First-principles data

Crystal & Space group & Case & Theory & Remark & Result \\
\hline
Ga-substituted polar orthorhombic ZrO2 with Ga on 12.5% of cation sites and 3.12% of the O sites vacant to compensate it & - & zero stress, one Zr28Ga4O62 special quasirandom structure (SQS) & DFT-LDA & not checked against measurements; the polar phase is strongly distorted & a-axis length 5.191 Å; unit-cell dimension along the b axis 5.002 Å; unit-cell edge c 5.030 Å \\
polar orthorhombic (Pca21) ZrO2 with Al on 6.25% of the cation sites, compensating vacancies on 1.56% of the O sites and uncompensated vacancies on 3.12% of the O sites & - & stress-free, one quasi-random Zr30Al2O61 cell & r2SCAN meta-GGA & not checked against measurements & a-axis length 5.258 Å; unit-cell dimension along the b axis 5.046 Å; unit-cell edge c 5.059 Å \\
LuNiGe & Pnma & axes b < a < c & r2SCAN meta-GGA & - & unit cell dimension a 6.709 Å; length of lattice vector b 4.145 Å; unit-cell edge length c 7.160 Å \\
rocksalt-structured GaN with substitutional Zr (6.25% of cation sites) and charge-compensating cation vacancies (2.08% of cation sites) & - & zero stress, one Ga44Zr3N48 special quasirandom structure (SQS) & DFT (PBEsol) & not checked against measurements & a-axis length 4.251 Å \\